First-principles data

When Ag<sub>2</sub>CO<sub>3</sub> (No. 11) is calculated with hybrid DFT (HSE06), the computed electronic band gap is 2.05 eV. As measured, Ag2CO3 (P21/m) has a band gap of 2.5 eV (monoclinic). We ran hybrid DFT (HSE06) on BaPdCuGa (No. 160) (-1.5% biaxial strain in the (0001) plane) and found that its computed electronic band gap is 0.00 eV.